initially bare ZrN(100), after replacing 4.8 N per nm² by 3 Cl each, 0.84 nm² cell; r2SCAN+rVV10 (remark: a rebuilt layer, which a real surface needn't reach; from a provisional projection); ICOHP(Cl-Zr), mean for added Cl bonded to 2 Zr -3.38 eV; avg. Cl-Zr bond order from ICOBI, added Cl on 2 Zr 0.53